Calculated properties

cubic KZnF3, -1.2% (110) biaxial strain | r²SCAN | calculated smallest direct gap 6.614 eV
C22H14N2 (P21/c, monoclinic) | LDA | calculated smallest direct gap 2.076 eV